Calculated properties

α-quartz silicon dioxide (P3221, No. 154), Ag in an interstitial position, charge 0, spin 1/2, about C2 symmetry, nucleus: O with 2 Si at 1.62 to 1.63 Å, 2.96 Å from the atom with the most spin, mean of 2 alike; PBEsol on HSE06 geometries (remark: this charge is never the stable one); ¹⁷O Fermi contact term: -16.7 MHz; uniaxial hyperfine constant b of the oxygen-17 nucleus (A∥ = a + 2b): -0.90 MHz; e²qQ/h for ¹⁷O: -5.05 MHz; Voronoi spin population of the atom: 0.014 electrons
monoclinic HfO2 (P21/c), W on Hf's site, charge 0, spin 1, about C1 symmetry, nucleus: O with 1 W at 2.02 Å and 2 Hf at 2.06 to 2.15 Å, 2.02 Å from the atom with the most spin; DD-PBE0 on HSE06 geometries; ¹⁷O Fermi contact term: -0.51 MHz; uniaxial hyperfine constant b of the oxygen-17 nucleus (A∥ = a + 2b): -2.27 MHz; e²qQ/h for ¹⁷O: -2.31 MHz; Voronoi spin population of the atom: 0.058 electrons